PBE predicts that Mn2CoNi (space group Pmmm, No. 47) ((100)-plane biaxial strain: +1.5%) (remark: doubtful) has a magnetization M of 0.29 μB/atom.
r²SCAN predicts that KCr7O12 (space group R-3, No. 148) has a magnetization M of 0.95 μB/atom.
rev-vdW-DF2 gives NbMo2ReS8 (space group P3m1, No. 156) ((0001)-plane biaxial strain: -3%) a magnetization M of 0.00 μB/atom.
PBEsol predicts that Mn6RuPdN2 (space group P4/mmm) (-0.75% biaxial strain in the (001) plane) (remark: doubtful) has a magnetization M of 1.14 μB/atom.